Computed values

formula, symmetry, theory, result
Y3Ga3Si, Imm2, r2SCAN, mean Bader atomic volume of yttrium 17.5 Å³; mean Bader atomic volume of gallium 25.9 Å³; mean Bader atomic volume of silicon 24.2 Å³
BeP2O6, C222_1, r2SCAN, mean Bader atomic volume of beryllium 1.3 Å³; mean Bader atomic volume of phosphorus 2.8 Å³; mean Bader atomic volume of oxygen 17.1 Å³
MnPdTe2, R3m, r2SCAN+rVV10, mean Bader atomic volume of manganese 13.5 Å³; mean Bader atomic volume of palladium 21.2 Å³; mean Bader atomic volume of tellurium 33.9 Å³
Ti5NbPt2, P-4m2, r2SCAN, mean Bader atomic volume of titanium 11.6 Å³; mean Bader atomic volume of niobium 17.3 Å³; mean Bader atomic volume of platinum 26.9 Å³
Sc8GeAs5, I-4, r2SCAN, mean Bader atomic volume of scandium 12.0 Å³; mean Bader atomic volume of germanium 30.4 Å³; mean Bader atomic volume of arsenic 29.8 Å³
Ba2CaAu4Ge3, P-4m2, r2SCAN, mean Bader atomic volume of barium 26.3 Å³; mean Bader atomic volume of calcium 14.2 Å³; mean Bader atomic volume of gold 27.6 Å³; mean Bader atomic volume of germanium 21.9 Å³
Sr2NiPaO6, C2/m, r2SCAN+U, mean Bader atomic volume of strontium 16.5 Å³; mean Bader atomic volume of nickel 7.8 Å³; mean Bader atomic volume of protactinium 15.0 Å³; mean Bader atomic volume of oxygen 13.4 Å³
Ca2IrCu3Ge4, P-4m2, r2SCAN, mean Bader atomic volume of calcium 13.4 Å³; mean Bader atomic volume of iridium 23.4 Å³; mean Bader atomic volume of copper 15.4 Å³; mean Bader atomic volume of germanium 19.4 Å³
ordered Mg3In0.5Ga0.5, P4/mmm, r2SCAN, mean Bader atomic volume of magnesium 10.7 Å³; mean Bader atomic volume of indium 53.4 Å³; mean Bader atomic volume of gallium 51.8 Å³
P, P2/m, r2SCAN+rVV10, mean Bader atomic volume of phosphorus 20.2 Å³
Hf3Ru3GeAs2, P-62m, r2SCAN, mean Bader atomic volume of hafnium 13.3 Å³; mean Bader atomic volume of ruthenium 17.8 Å³; mean Bader atomic volume of germanium 14.2 Å³; mean Bader atomic volume of arsenic 18.7 Å³
BiMgO3, R3, r2SCAN, mean Bader atomic volume of bismuth 15.1 Å³; mean Bader atomic volume of magnesium 5.0 Å³; mean Bader atomic volume of oxygen 14.3 Å³
V2FeNi6, C2/m, r2SCAN, mean Bader atomic volume of vanadium 9.3 Å³; mean Bader atomic volume of iron 11.1 Å³; mean Bader atomic volume of nickel 11.6 Å³
Sc2MoGa5, I4mm, r2SCAN, mean Bader atomic volume of scandium 11.2 Å³; mean Bader atomic volume of molybdenum 19.5 Å³; mean Bader atomic volume of gallium 18.2 Å³
AgCoPdO4, Imma, r2SCAN+U, mean Bader atomic volume of silver 17.8 Å³; mean Bader atomic volume of cobalt 7.5 Å³; mean Bader atomic volume of palladium 11.9 Å³; mean Bader atomic volume of oxygen 10.4 Å³
PrOI, P4/nmm, r2SCAN+rVV10, mean Bader atomic volume of praseodymium 18.8 Å³; mean Bader atomic volume of oxygen 13.5 Å³; mean Bader atomic volume of iodine 45.3 Å³